Simulation summary

CsNbS2 in P63/mmc was studied in DFT (r2SCAN), where its enthalpy of formation equals -1.27 eV/atom.

LaRhIn in P-62m was studied in DFT (r2SCAN), where its α²F-weighted log-average phonon energy from r2SCAN equals 8.5 meV, its intrinsic London penetration depth calculated with r²SCAN equals 81 nm, its ξ0 (clean limit, r2SCAN) equals 76 nm, its superconducting gap variation over the Fermi surface (r2SCAN) equals 25 % and its electron–phonon coupling constant times mean square phonon energy in r2SCAN equals 80 meV².

TiTa2Te6 in P-31m was studied in r²SCAN+rVV10, where its atomic volume equals 27.3 Å³/atom.

rubidium azide in C2/m was studied in r²SCAN+rVV10, where its lowest zone-centre optical mode frequency equals 123 cm⁻¹ and its highest zone-centre phonon wavenumber with the longitudinal-optical (LO) correction equals 2207 cm⁻¹.